crystal	space group	theory	atomic volume [A^3/atom]
HgTiO3 (mercury titanate)	R-3	r²SCAN+U	12.4
La2NH3	Pn-3m	HSE06	15.3
LaFe2Si2	I4/mmm	r2SCAN	17.1
Ba14AcBi6In6TaO42	R-3	r²SCANh	15.3